Calculated properties

## baddeleyite-type hafnium(IV) oxide, substitutional Ta on the Hf site paired with an interstitial H atom
HSE results
total spin moment for q = +2: 0 Bohr magnetons
total spin moment for q = 0: 0 Bohr magnetons
total spin moment for q = -1: 1 Bohr magnetons
total spin moment for q = -2: 2 Bohr magnetons